Simulation summary

formula; symmetry; system; method; remark; result; expt.
BiGaO3; Cm, #8; -; PBEsol; -; directional harmonic mean hole mass ⟨1/m_h*⟩⁻¹ 0.831 m0; -
InNaO2; I-42d, #122; -; r2SCAN+D3(BJ); doubtful: it relaxed to a cell whose proportions differ from the given one's by over 8%; "⟨ε_∞⟩ 3.514; zero-frequency electronic refractive index (directional average) 1.875"; -
Co2SnZn; Fm-3m, #225; +2.4% biaxial strain in (110), no Poisson relaxation; r2SCAN; -; "mean density of states in a window of roughly ±0.2 eV centred on E_F 0.576 states/eV per atom; average v_F 5.227 10⁵ m/s; spin polarization near E_F -19.19 %; largest local spin magnetic moment μ_spin 0.861 μB; strain-induced change in total energy 15.89 meV per atom; mean biaxial stress (tension positive) 7.344 GPa"; -
BrHSeTl2; P2_1/m, #11; under biaxial strain of -1.2% in the (001) plane; r2SCAN+rVV10; -; "strain-induced change in total energy 0.665 meV per atom; mean biaxial stress (tension positive) -0.319 GPa"; -
CoTi2; I4/mmm, #139; P = 4 GPa; OFR2; -; "mean density of states in a window of roughly ±0.2 eV centred on E_F 0.785 states/eV per atom; average v_F 3.287 10⁵ m/s; spin polarization near E_F -0.31 %; largest local spin magnetic moment μ_spin 0.716 μB"; -
sphalerite TeZn; -; uniaxial strain ε = +1.5% along [111]; r2SCAN; -; "min. optical phonon freq. at Γ (imag. as negative) 170.8 1/cm; Tr(κ_L)/3 at 300 K 16.92 W m⁻¹ K⁻¹; 300 K lattice thermal conductivity (LTC) transverse to the c axis 17.23 W m⁻¹ K⁻¹; lattice contribution to the c-axis thermal conductivity at 300 K 16.29 W m⁻¹ K⁻¹; direction-averaged lattice contribution to the thermal conductivity at 300 K with every element isotopically pure 17.60 W m⁻¹ K⁻¹"; "unstrained TeZn (F-43m): thermal conductivity 0.18 W/(cm K) (300 K, lattice part); unstrained TeZn (cubic, F-43m): thermal conductivity 0.18 W/(cm K), or 18 W/(m K) (300 K)"
AlIn3GeO8; Cm; -; r2SCAN; -; ΔH_f -1.97 eV per atom; -
Mg2ScSn; P4/mmm, #123; -; HSE06; -; min. optical phonon freq. at Γ (imag. as negative) 143.8 1/cm; -
Pt2SSeTe2; R3m; -; HSE06; doubtful: it includes the strain energy of another functional's geometry; ΔH_f -0.02 eV per atom; -
Zr2TiPt3GeSi2; Imm2; +0.75% shear strain between [010] and [001]; PBEsol; without LO-TO splitting; highest Γ-point phonon frequency 336 1/cm; -
GaNbO4; F-43m, #216; -; WC; without LO-TO splitting; highest Γ-point phonon frequency 1007 1/cm; -
vacancy-ordered double perovskite Cs2ZrBr6; Fm-3m; -; r2SCAN; doubtful; directional harmonic mean hole mass ⟨1/m_h*⟩⁻¹ 1.389 m0; -
Cs2F4InRb; P2/m, #10; -; PET-MAD-S 1.6+D3(BJ) (machine-learned potential); -; "arithmetic mean of the Voigt and Reuss shear moduli 11.78 GPa; Hill-averaged Young's modulus 31.42 GPa; ν (Hill average) 0.333; polycrystalline longitudinal elastic wave velocity v_l 3.160 km s⁻¹; aggregate shear-wave velocity V_S 1.580 km s⁻¹; elastic Debye temperature θ_D 183.3 K"; -
Br5Cs2ITi; I4mm, #107; under biaxial strain of +1% in the (110) plane; PBEsol; -; "strain-induced change in total energy 0.336 meV per atom; mean biaxial stress (tension positive) 0.150 GPa"; -
BaCdOSe; P6_3mc, #186; +1.5% biaxial strain in (0001), no Poisson relaxation; rMS-RPBEl; -; "strain-induced change in total energy 3.911 meV per atom; mean biaxial stress (tension positive) 1.578 GPa"; -
Ca4Si2Se7S; Pm; +0.8% biaxial strain in the (100) plane; PBEsol; without LO-TO splitting; highest Γ-point phonon frequency 471 1/cm; -
AlNbO4; P2/c; -; LDA; doubtful; directional harmonic mean hole mass ⟨1/m_h*⟩⁻¹ 2.007 m0; -
VNiSb; F-43m; at 2.5 GPa; CHGNet 0.3.0 (machine-learned potential); -; min. optical phonon freq. at Γ (imag. as negative) 111.5 1/cm; -
MgSe2Zn; P3m1, #156; -; DD-RSH-CAM; -; computed electronic band gap 3.30 eV; -
Al3CoSn2Y3; P-62m, #189; -; MACE-MPA-0 (machine-learned potential); -; bulk modulus B 79 GPa; -
vacancy-ordered double perovskite Br6Cs2Ru; -; -; LDA; -; largest local spin magnetic moment μ_spin 1.393 μB; -
hexagonal PRuZr; -; -; PBEsol+DMFT; -; "largest local d moment surviving at long times in the paramagnet 0.099 μB; maximum equal-time d-shell moment 1.478 μB; quasiparticle mass enhancement 1.084"; -
AgAl7; Fm-3m, #225; -; vdW-DF3-opt1; -; mean density of states in a window of roughly ±0.2 eV centred on E_F 0.308 states/eV per atom; -
Al3IrMg2; R-3m, #166; -; PBEsol; -; "min. optical phonon freq. at Γ (imag. as negative) 87.72 1/cm; e-ph resistivity at 300 K (I ∥ ab) 25.36 micro-ohm cm; c-axis resistivity due to electron-phonon scattering at 300 K 19.45 micro-ohm cm; EPC constant λ 0.448; 300 K electron mean free path 8.360 nm"; -
Cs3F3O3W; R3, #146; -; PBEsol; doubtful; effective mass of electrons 3.04 m0; -
Ta2Te; P4/nmm, #129; -; rVV10; -; ΔH_f -0.15 eV per atom; -
HfS2Te2Zr; P-3m1, #164; -; optB88-vdW; -; cell volume per atom 26.5 Å^3/atom; -
BaNi3Cu2; P6/mmm; -; r2SCAN; -; "mean density of states in a window of roughly ±0.2 eV centred on E_F 0.843 states/eV per atom; direction-averaged ω_p 2.724 eV; free-carrier plasma energy in the ab plane 2.623 eV; Drude plasma energy ħω_p along the c axis 2.914 eV; direction-averaged ρλ 19.90 10⁻¹⁶ Ω m²; basal-plane ρλ 18.84 10⁻¹⁶ Ω m²"; -
La2WN4; Fddd; -; r2SCAN; without LO-TO splitting; highest Γ-point phonon frequency 914 1/cm; -
Cs2OsO2F4; C2/m; -; r2SCAN; -; "crystallographic density D_x 5.531 g/cc; ⟨d_NN⟩ 2.157 angstrom; length of lattice vector a 10.67 angstrom; b lattice parameter 6.364 angstrom; lattice parameter c 4.986 angstrom; angle β between the conventional lattice vectors a and c 90.44 °"; -
AlFePtTi; I-4m2, #119; -; PET-OMat-S (machine-learned potential); -; maximum phonon frequency at Γ (simulation cell) 335.4 1/cm; -
GeNaP; P3m1, #156; -; LDA; -; cell volume per atom 20.7 Å^3/atom; -